## CuPt-ordered In2PAs
DFT (LDA) results
remark: without LO-TO splitting
highest zone-center phonon: 311 cm-1

## CdPTe3 (C2/m)
PBEsol+D3(BJ) results
remark: doubtful: the gap is so narrow that the bands may be inverted
hole mass (harmonic mean over directions): 0.412 m_e

## tetragonal Y2InSn5 (I4/mmm)
DFT-PBEsol results
density of states within about 0.2 eV of the Fermi level: 0.505 states/eV per atom

## tetragonal HoOs2Ge2 (I4/mmm)
r²SCAN+rVV10 results
remark: doubtful: it includes the strain energy of another functional's geometry
formation energy: -0.47 eV/atom

## CrPS4, sheet, +1% biaxial strain in its plane
DFT-PBEsol results
electron affinity: 5.08 eV

## tetragonal CoFeNi2 (P4mm)
DFT-PBE results
density of states within about 0.2 eV of the Fermi level: 0.998 states/eV per atom
mean Fermi velocity: 2.866 10⁵ m/s
spin polarisation near the Fermi level: -66.00 %
largest spin moment on one atom: 2.611 μB

## tetragonal Li4AsH (I41/a)
r²SCAN+D3(BJ)-ATM results
static dielectric constant: 20.3

## rhombohedral RuPt (R-3m), -0.5% biaxial strain in the (0001) plane
PET-MAD-S 1.6 (machine-learned potential) results
lowest optical phonon at the zone centre (negative if imaginary): 122.6 cm⁻¹

## orthorhombic WMoO6 (Cmmm), at 10 GPa
PET-OMat-S (machine-learned potential) results
volume: 14.6 Å³/atom

## cubic Sn3N4 (I-43d)
r²SCAN+rVV10 results
electron effective mass: 0.10 m_e

## orthorhombic HfVN2 (Ama2)
vdW-DF2 results
remark: doubtful: it includes the strain energy of another functional's geometry
formation energy: -1.39 eV/atom

## ThReB4 (Cmmm)
DFT-PBEsol results
volume: 10.9 Å³/atom